Calculated properties

C₅H₆O₂ (P2₁/c, monoclinic), at 3 GPa | PET-OMAD-S+D3(BJ) (machine-learned potential) | lowest zone-center optical phonon frequency (negative if imaginary) 55.65 cm⁻¹
BaRu₂BiP (barium ruthenium bismuth phosphide) (I4mm, tetragonal) | HSE06 | lowest zone-center optical phonon frequency (negative if imaginary) 75.98 cm⁻¹